Calculated properties

ordered Al0.75In0.25N (space group I4/mmm, tetragonal) (+1.2% strain applied along the [001] axis) was studied in LDA, where its mean electron mass equals 0.34 electron masses.
Within r2SCAN, Y2FeCo3B4 (space group C222) (+3.6% uniaxial strain along [001]) is found to have a volume of 12.1 Å³ per atom.
Within PBEsol, FeNiB (space group Ima2, orthorhombic) (under 4 GPa) is found to have a density of states within about 0.2 eV of the Fermi level of 0.786 states/eV per atom, a spin polarisation near the Fermi level of -33.17 % and a largest spin moment on one atom of 1.783 μB.
Within PBE, AgCuIn (space group Imma) (on the lattice of AgCuHg) is found to have a computed band gap of 0.00 eV.